Calculated properties

crystal, system, method, remark, interaction energy ΔE_int at 0.07 Å [eV], interaction energy ΔE_int at 0.1 Å [eV], interaction energy ΔE_int at 0.125 Å [eV], interaction energy ΔE_int at 0.15 Å [eV], interaction energy ΔE_int at 0.2 Å [eV], interaction energy ΔE_int at 0.25 Å [eV]
pair of neutral Be and P atoms in vacuum, "pair energy minus the sum of the isolated-atom energies, lowest state found", scalar-relativistic CCSD(T), not checked against measurements, 7858.1, 4682.9, 3295.2, 2436.9, 1486.1, 998.8